Calculated properties

At the optB88-vdW//r2SCAN+rVV10 level, an inhibitor layer of isopropanol (bound by iPrOH → C3H7O* + ½ H2) on pristine Mo(110) (1.54 nm² cell) (remark: r2SCAN+rVV10 missed its lab check on layers' densities and losses; the full layer's count is a toss-up) shows a saturation coverage (until sites run out or further molecules gain over 1.3 eV less than the first) of 4.6 molecules per nm².
According to r2SCAN+rVV10, an inhibitor layer of pivalic acid (bound by tBuCOOH + OH* → C5H9O2* + H2O) on a-HfO2 with a surface OH coverage of 6.7 per nm² (1.19 nm² cell) (remark: this method missed its lab check on layers' densities and losses; one patch of a glass that a learned potential made) has a saturation coverage (until sites run out or further molecules gain over 1.0 eV less than the first) of 3.3 molecules per nm².
At the ωB97M-V//r2SCAN+rVV10 level, an inhibitor layer of (diethylamino)trimethylsilane (bound by SiMe3(NEt2) + H* → SiC3H9* + C4H11N) on a-SiO2 with a surface OH coverage of 4.1 per nm² (1.45 nm² cell) (remark: r2SCAN+rVV10 missed its lab check on layers' densities and losses; one patch of a glass that a learned potential made; the slab has a lower form) shows a saturation coverage (until sites run out or further molecules gain over 0.5 eV less than the first) of 3.4 molecules per nm².